Simulation summary

Task: estimate the harmonic transition-state theory on optB88-vdW//rev-vdW-DF2 result for the CH3CH2C(O)CCCHCHC* fragmentation step giving CH3CH2C(C)O* + CCHCHC* on an Mo(321) slab (remark: the same calculation in rev-vdW-DF2 missed its lab check on barriers).
Answer: log10(kf/s⁻¹) at 200 °C 3.4, log10(kf/s⁻¹) at 300 °C 5.1, log10(kf/s⁻¹) at 400 °C 6.3 and log10 of the reverse rate constant in s⁻¹ at 300 °C, per site at unit coverages 0.3

Q: What does harmonic transition-state theory on optB88-vdW//rev-vdW-DF2 give for the bond-breaking step that turns adsorbed Al(CH3)3Cl into adsorbed Al(CH3)3 plus chlorine adatom on Al/Ni-terminated NiAl(110) (remark: the same calculation in rev-vdW-DF2 missed its lab check on barriers; only an estimate, as no saddle converged)?
A: The log10(kf/s⁻¹) at 200 °C is 11.5, the log10(kf/s⁻¹) at 300 °C is 12.0, the log10(kf/s⁻¹) at 400 °C is 12.3 and the log10 of the reverse rate constant in s⁻¹ at 300 °C, per site at unit coverages is 10.8.

Q: What does harmonic transition-state theory on r²SCAN+rVV10//rev-vdW-DF2 give for the reaction BHF2* → BHF* + F* on Ru(0001) (remark: the same calculation in rev-vdW-DF2 missed its lab check on barriers; a reactant or product has no intact minimum)?
A: The log10(kf/s⁻¹) at 200 °C is 5.0, the log10(kf/s⁻¹) at 300 °C is 6.3, the log10(kf/s⁻¹) at 400 °C is 7.3 and the reactive sticking coefficient at 300 °C (log10) is 0.0.

Task: estimate the harmonic transition-state theory on optB88-vdW//rev-vdW-DF2 result for the reaction Me-amd* → CH3NC(CH3)NCH2* + H* on Al-terminated θ-CuAl2(001) (Me-amd: N,N'-dimethylacetamidinate) (remark: the same calculation in rev-vdW-DF2 missed its lab check on barriers).
Answer: log10(kf/s⁻¹) at 200 °C 2.6, log10(kf/s⁻¹) at 300 °C 4.2, log10(kf/s⁻¹) at 400 °C 5.4 and log10 of the reverse rate constant in s⁻¹ at 300 °C, per site at unit coverages 4.2

Task: estimate the harmonic transition-state theory on r²SCAN+rVV10//rev-vdW-DF2 result for *NiCl2 + *SiCl3 → *NiCl + *SiCl4 on the mixed Ni/Si-terminated NiSi(111) surface (remark: the same calculation in rev-vdW-DF2 missed its lab check on barriers; a lower minimum lies just before the saddle; further bonds break past the saddle).
Answer: base-10 logarithm of the per-site forward rate constant in s⁻¹ at 200 °C and unit coverages 3.6, base-10 logarithm of the per-site forward rate constant in s⁻¹ at 300 °C and unit coverages 5.4 and base-10 logarithm of the per-site forward rate constant in s⁻¹ at 400 °C and unit coverages 6.6

Task: estimate the harmonic transition-state theory on RPBE//rev-vdW-DF2 result for *NH2N → *NH2 + *N over Ni(111).
Answer: log10(kf/s⁻¹) at 200 °C 2.5, log10(kf/s⁻¹) at 300 °C 4.3, log10(kf/s⁻¹) at 400 °C 5.5 and log10 of the reverse rate constant in s⁻¹ at 300 °C, per site at unit coverages -1.1

Q: What does harmonic transition-state theory on rev-vdW-DF2 give for CH3NH2* -> CH2NH2* + H* on PtSi(011) with Si termination, in the b < a < c setting (remark: this method missed its lab check on barriers; the barrier may be too low, as DFT didn't follow the whole path; a much lower path may exist)?
A: The log10(kf/s⁻¹) at 200 °C is -1.4, the log10(kf/s⁻¹) at 300 °C is 1.2, the log10(kf/s⁻¹) at 400 °C is 3.0, the log10 of the reverse rate constant in s⁻¹ at 300 °C, per site at unit coverages is 1.2 and the reactive sticking coefficient at 300 °C (log10) is -3.1.

Task: estimate the harmonic transition-state theory on rev-vdW-DF2 result for the reaction CCHCH2CCCH2CH2CHO* → CCHCH2CCCH2CH2CO* + H* on Ir(211) (remark: this method missed its lab check on barriers).
Answer: log10(kf/s⁻¹) at 200 °C 9.7, log10(kf/s⁻¹) at 300 °C 10.3, log10(kf/s⁻¹) at 400 °C 10.8 and log10 of the reverse rate constant in s⁻¹ at 300 °C, per site at unit coverages 4.1

Task: estimate the harmonic transition-state theory on optB88-vdW//rev-vdW-DF2 result for the reaction Ti(N(CH3)2)(Cp)* → Ti(N(CH3)2)* + (Cp)* on Si/Ti-terminated C54-TiSi2(131) (axes a < b < c) (remark: the same calculation in rev-vdW-DF2 missed its lab check on barriers; a much lower path may exist; the saddle is mainly another motion than the bond's breaking).
Answer: log10(kf/s⁻¹) at 200 °C -8.4, log10(kf/s⁻¹) at 300 °C -4.5, log10(kf/s⁻¹) at 400 °C -1.7 and log10 of the reverse rate constant in s⁻¹ at 300 °C, per site at unit coverages 3.1

Q: What does harmonic transition-state theory on r²SCAN+rVV10//rev-vdW-DF2 give for the cleavage of one O atom from adsorbed CH3O to form CH3* and O* on the Sc/Si termination of ScSi(010) (axes chosen so that c < a < b) (remark: the same calculation in rev-vdW-DF2 missed its lab check on barriers)?
A: The log10(kf/s⁻¹) at 200 °C is -3.8, the log10(kf/s⁻¹) at 300 °C is -0.7 and the log10(kf/s⁻¹) at 400 °C is 1.4.

Task: estimate the harmonic transition-state theory on rev-vdW-DF2 result for the reaction HCOOH* → CHOH* + O* on Rh(111) precovered with 3.0 CH2CHCH2 per nm² (1.01 nm² cell) (remark: this method missed its lab check on clean surfaces' barriers).
Answer: log10(kf/s⁻¹) at 200 °C 3.6, log10(kf/s⁻¹) at 300 °C 5.1, log10(kf/s⁻¹) at 400 °C 6.2, log10 of the reverse rate constant in s⁻¹ at 300 °C, per site at unit coverages 6.2 and log10 of the reactive sticking probability at 300 °C, assuming no blocking by the layer -7.1

Q: What does harmonic transition-state theory on RPBE//rev-vdW-DF2 give for the reaction AlH(CH3)I* → AlH(CH3)* + I* on Al-terminated Al3Ti(110)?
A: The log10(kf/s⁻¹) at 200 °C is 11.3, the log10(kf/s⁻¹) at 300 °C is 11.4, the log10(kf/s⁻¹) at 400 °C is 11.5, the log10 of the reverse rate constant in s⁻¹ at 300 °C, per site at unit coverages is 11.2 and the reactive sticking coefficient at 300 °C (log10) is 0.0.

Q: What does harmonic transition-state theory on rev-vdW-DF2 give for dissociation of adsorbed N(CH3)3 into adsorbed CH3N(CH2)CH3 and an adsorbed H atom on Al-terminated γ-TiAl(110) (remark: this method missed its lab check on barriers)?
A: The log10(kf/s⁻¹) at 200 °C is -2.2, the log10(kf/s⁻¹) at 300 °C is 0.4, the log10(kf/s⁻¹) at 400 °C is 2.3, the log10 of the reverse rate constant in s⁻¹ at 300 °C, per site at unit coverages is 0.1 and the reactive sticking coefficient at 300 °C (log10) is -7.7.

Task: estimate the harmonic transition-state theory on rev-vdW-DF2 result for the reaction Ti(NH3)F2* → Ti(NH2)(HF)F* on N/Ti-terminated TiN(100) (remark: this method missed its lab check on barriers; probably too high; only an estimate, as no saddle converged).
Answer: log10(kf/s⁻¹) at 200 °C -8.7, log10(kf/s⁻¹) at 300 °C -4.8, log10(kf/s⁻¹) at 400 °C -2.0 and decadic logarithm of the backward rate coefficient in s⁻¹ at 300 °C 7.2

Task: estimate the harmonic transition-state theory on optB88-vdW//rev-vdW-DF2 result for the CH3CH* fragmentation step giving CH3* + CH* on an Cu(111) slab (remark: the same calculation in rev-vdW-DF2 missed its lab check on barriers).
Answer: log10(kf/s⁻¹) at 200 °C -1.1, log10(kf/s⁻¹) at 300 °C 1.3, log10(kf/s⁻¹) at 400 °C 3.0 and log10 of the reverse rate constant in s⁻¹ at 300 °C, per site at unit coverages 8.1

Task: estimate the harmonic transition-state theory on optB88-vdW//rev-vdW-DF2 result for the bond-breaking step that turns adsorbed CH3CNCH into adsorbed CH2CNCH plus hydrogen adatom on Al/Ir-terminated IrAl(110) (remark: the same calculation in rev-vdW-DF2 missed its lab check on barriers).
Answer: log10(kf/s⁻¹) at 200 °C 0.5, log10(kf/s⁻¹) at 300 °C 2.5, log10(kf/s⁻¹) at 400 °C 4.0 and log10 of the reverse rate constant in s⁻¹ at 300 °C, per site at unit coverages 4.8

Task: estimate the harmonic transition-state theory on RPBE//rev-vdW-DF2 result for the reaction CO2* → CO* + O* on Co/Si-terminated CoSi2(110) (remark: the reactant is unbound in this method, so this means little).
Answer: log10(kf/s⁻¹) at 200 °C 12.1, log10(kf/s⁻¹) at 300 °C 12.4 and log10(kf/s⁻¹) at 400 °C 12.7

Task: estimate the harmonic transition-state theory on optB88-vdW//rev-vdW-DF2 result for the reaction AlH(CH3)2* + RuF5* → AlH(CH3)2F* + RuF4* on the Al-terminated RuAl(100) surface (remark: the same calculation in rev-vdW-DF2 missed its lab check on barriers).
Answer: base-10 logarithm of the per-site forward rate constant in s⁻¹ at 200 °C and unit coverages 8.1, base-10 logarithm of the per-site forward rate constant in s⁻¹ at 300 °C and unit coverages 9.1, base-10 logarithm of the per-site forward rate constant in s⁻¹ at 400 °C and unit coverages 9.7 and log10 of the reverse rate constant in s⁻¹ at 300 °C, per site at unit coverages -9.6

Task: estimate the harmonic transition-state theory on r²SCAN+rVV10//rev-vdW-DF2 result for the reaction Ru(Cp)* → Ru(cyclo[CCHCHCHCH])* + H* on Ru/Si-terminated CsCl-type RuSi(110) (remark: the same calculation in rev-vdW-DF2 missed its lab check on barriers).
Answer: log10(kf/s⁻¹) at 200 °C -2.8, log10(kf/s⁻¹) at 300 °C -0.2, log10(kf/s⁻¹) at 400 °C 1.6 and log10 of the reverse rate constant in s⁻¹ at 300 °C, per site at unit coverages 5.9

Task: estimate the harmonic transition-state theory on optB88-vdW//rev-vdW-DF2 result for the SiH4(a) + Cl(a) → SiH3(a) + HCl(a) step at the silicon-terminated (011) plane of the MnP-type phase of RhSi (indexed with b < a < c) (remark: the same calculation in rev-vdW-DF2 missed its lab check on barriers).
Answer: base-10 logarithm of the per-site forward rate constant in s⁻¹ at 200 °C and unit coverages -1.9, base-10 logarithm of the per-site forward rate constant in s⁻¹ at 300 °C and unit coverages 0.8, base-10 logarithm of the per-site forward rate constant in s⁻¹ at 400 °C and unit coverages 2.8 and log10 of the reverse rate constant in s⁻¹ at 300 °C, per site at unit coverages 3.8

Q: What does harmonic transition-state theory on optB88-vdW//rev-vdW-DF2 give for the dissociation of star-shaped C4* into CCC* and C* on Si-terminated NbSi2(10-12) (star-C4: three bare carbon atoms around a fourth) (remark: the same calculation in rev-vdW-DF2 missed its lab check on barriers; the surface itself rearranges)?
A: The log10(kf/s⁻¹) at 200 °C is 4.8, the log10(kf/s⁻¹) at 300 °C is 6.3 and the log10(kf/s⁻¹) at 400 °C is 7.4.

Task: estimate the harmonic transition-state theory on RPBE//rev-vdW-DF2 result for SiH3SiHSiH3* dissociation to SiH3SiH* + SiH3* on Si-terminated MoSi2(112) (tetragonal phase) (remark: the saddle is mainly another motion than the bond's breaking).
Answer: log10(kf/s⁻¹) at 200 °C 4.9, log10(kf/s⁻¹) at 300 °C 6.2, log10(kf/s⁻¹) at 400 °C 7.1 and log10 of the reverse rate constant in s⁻¹ at 300 °C, per site at unit coverages 2.7